Formula; Theory; Remark; Log10 of an upper bound on the rate constant in cm³ molecule⁻¹ s⁻¹ (100 °C, high-pressure limit); Log10 of an upper bound on the rate constant in cm³ molecule⁻¹ s⁻¹ (200 °C, high-pressure limit); Log10 of an upper bound on the rate constant in cm³ molecule⁻¹ s⁻¹ (300 °C, high-pressure limit); Log10 of an upper bound on the rate constant in cm³ molecule⁻¹ s⁻¹ (400 °C, high-pressure limit)
gas-phase ligand-exchange reaction Ta(CH3)3Cl2 + Al(CH3)3 → Ta(CH3)4Cl + Al(CH3)2Cl; collision-limit rate theory on ωB97M-V//ωB97X-D3(BJ); "not checked against measurements; no saddle was found, and the real rate may be far lower"; -11.3; -10.6; -10.2; -9.9